Calculated properties

- amorphous GeSe2, reaction Ge-Se + H2S → Ge-SH + H-Se of one molecule with one Ge-Se bond, at one 2.38 Å bond picked for a low product, with the attacked Ge bonded to 4 Se, and the leaving Se to 2 Ge at an angle of 81° to the bond: transition-state theory on r2SCAN+rVV10 (remark: not checked against measurements; a learned potential made the glass; no tunnelling or back reaction) log10(A/s⁻¹) at 25 °C (ZPE term included in A) 12.1, log10 of the rate constant in s⁻¹ from the pre-reaction complex at 400 °C 2.2, reaction rate per bond at 400 °C in equilibrium with a gas reservoir at 1 bar (log10 of the value in s⁻¹) -1.6, log10(A/s⁻¹) at 400 °C (ZPE term included in A) 11.6, log10 of the rate constant in s⁻¹ from the pre-reaction complex at 900 °C 6.0, reaction rate per bond at 900 °C in equilibrium with a gas reservoir at 1 bar (log10 of the value in s⁻¹) 1.3
- amorphous InGaZnO_x (In/Ga/Zn molar ratio 4/1/1), Zn atom (bonded to 4 O and 1 H; to 4 O without the defect; 1.96 Å from the defect) at interstitial H (charge -1; as H on metal; nearest metals In at 1.8 Å, Zn at 2.0 Å, In at 2.6 Å, Ga at 3.0 Å and Ga at 3.2 Å): r²SCAN (remark: not checked against measurements; a learned potential made the glass; usually not the lowest form at this charge; without the cell's charged background, about 0.2 eV higher per unit of positive charge; with the core hole its sign may differ) initial-state Zn 1s core-level binding energy shift relative to the Zn average in the defect-free film 0.06 eV, initial-state Zn 1s core-level binding energy shift relative to the same atom in the defect-free structure 0.36 eV